First-principles data

compound  space group  system  functional  remark  E_ads per F atom (vs. ½ F2, negative = exothermic, ZPE excluded) [eV]
Ir  Fm-3m  free-standing (111) nanofilm (thickness 0.67 nm), 3 atomic layers, with 7.8 F atoms/nm² adsorbed in an ordered layer on the top face  PBEsol on rescaled r2SCAN geometries  not checked against measurements  -2.45